Simulation summary

Formula	Space group	System	Theory	Remark	⁷³Ge Fermi contact hyperfine interaction [MHz]	b(⁷³Ge) (hyperfine tensor with A∥ = a + 2b) [MHz]
tetragonal germanium dioxide	-	Ni substituting for Ge, charge -1, spin 1/2, about D2h symmetry, nucleus: Ge with 6 O at 1.81 to 1.92 Å, 3.43 Å from the atom with the most spin, mean of 4 alike	PBEsol on HSE06 geometries	the isotropic part lacks core polarization	-9.40	-0.33
germanium	-	S–Al complex (S_Ge–Al_Ge), at the measured lattice, charge 0, spin 1/2, about C3v symmetry, nucleus: Ge with 4 Ge at 2.45 Å, 3.92 Å from the atom with the most spin, mean of 6 alike	DD-PBE0 on HSE06 geometries	the cell is far too small for this state; sensitive to the k-mesh; rough, as it's sensitive to the k-mesh; the isotropic part lacks core polarization	-18.4	-0.45
zinc-blende SiGe	F-43m	Pd on Si's site, an ordered alloy, charge +1, spin 1/2, about C3v symmetry, nucleus: Ge with 3 Si at 2.39 to 2.42 Å and 1 Pd at 2.45 Å, 4.06 Å from the atom with the most spin, mean of 3 alike	HSE06	sensitive to the k-mesh; rough, as it's sensitive to the k-mesh; the isotropic part lacks core polarization	-4.33	-1.77